First-principles data

crystal & system & functional & remark & quadrupole coupling C_Q of ¹⁷O [MHz] & field-gradient asymmetry η \\
\hline
amorphous InGaZnO4 (cooled at 270 K/ps) & O atom (bonded to 1 In, 1 Ga and 1 Zn; 2.79 Å from the defect) at interstitial H (charge -1; as H on metal; nearest metals Zn at 1.7 Å, In at 1.8 Å, Ga at 2.5 Å, Zn at 3.3 Å and Zn at 3.3 Å) & r²SCAN & such values missed their lab check; a learned potential made the glass; usually not the lowest form at this charge & 3.66 & 0.85 \\